compound; system; theory; remark; infrared intensity I⊥ (per cell, field perpendicular to the surface plane) [km/mol]
low-cristobalite SiO2(101) (single-silanol coverage: 4.9 nm⁻²); band of the bend of OH bonded to Hf and Si (one mode per cell) at the reacting site after the step Hf-O-H* + HfCl4 → Hf-O-HfCl3* + HCl (earlier: HfCl4 binds at O-H and loses Cl as HCl, then H2O replaces the grafted group's Cl with OH, releasing HCl (three times)), A_cell = 1.6 nm²; r2SCAN+rVV10; "not checked against measurements; the product may have lower forms"; 150